HISS gives WPt2 in Immm (at 4 GPa) a lowest optical phonon frequency at Γ (imaginary shown as negative) of 121.2 1/cm.
HSE06 gives Co2FePd5 in No. 139 a lowest optical phonon frequency at Γ (imaginary shown as negative) of 40.75 1/cm.
MACE-MPA-0 (machine-learned potential) gives chalcopyrite ZnGeAs2 (at 2 GPa) a lowest optical phonon frequency at Γ (imaginary shown as negative) of 66.68 1/cm.
MACE-MPA-0 (machine-learned potential) predicts that Co3Ga2Ge in Cmmm (+2.4% shear strain between [100] and [001]) has a lowest optical phonon frequency at Γ (imaginary shown as negative) of 104.2 1/cm.